First-principles data

DFT-PBEsol run on TaRh₂Al [P4/mmm] finished: volume = 14.3 Å³/atom
PET-OMAD-S+D3(BJ) (machine-learned potential) run on AuPS₂ [Cm] finished: volume = 19.5 Å³/atom